thallium copper oxide TlCuO (I-4m2), temperature: 600, bands: hse06, carriers: holes, doping: 19 | phonons at Γ and the response to a field (r2SCAN+U) | static dielectric constant used in AMSET 13.5 | effective polar optical phonon energy ħω_po 22 meV
SrPbNdCoTi2O9 (Ima2) | HSE06 (remark: 4f levels left out) | theoretical lowest direct bandgap 2.82 eV | theoretical electronic band gap Eg with SOC included 2.45 eV